Computed values

Within LDA, Zr2HF (space group P-4m2) (remark: doubtful: it includes the strain energy of another functional's geometry) is found to have a mixing enthalpy with respect to P42/mmc ZrH and P42/mmc ZrF of -49.37 meV per atom.